Computed values

According to HSE06, potassium at the zinc position in wurtzite ZnO (space group P6<sub>3</sub>mc) (charge 0, spin 1/2, about Cs symmetry, nucleus: Zn with 4 O at 1.95 to 1.98 Å, 3.32 Å from the atom with the most spin) (remark: the isotropic part lacks core polarization) has a ⁶⁷Zn principal hyperfine coupling constant (smallest in magnitude) of -2.15 MHz, a middle ⁶⁷Zn A-tensor principal value (ordered by magnitude) of -2.34 MHz and a largest-magnitude principal value of the ⁶⁷Zn hyperfine tensor of -2.51 MHz.